harmonic transition-state theory on r2SCAN+rVV10//rev-vdW-DF2 run on dissociation of adsorbed MoO2Br2 into adsorbed MoOBr2 and O on O-precovered Mo(110) (10.7 O atoms per nm²), A = 1.12 nm² (remark: the same calculation in rev-vdW-DF2 missed its lab check on clean surfaces' barriers; the layer has a lower arrangement that the search missed; the saddle has no imaginary mode on a rigid slab; the layer rearranges into a higher form than its reference, and a lower one may exist; an earlier saddle may be higher; may be too fast, as any rise to the separated fragments isn't counted) finished: log10 γ (reaction probability per gas-phase collision with the surface, no blocking by the layer, 300 °C) = 0.0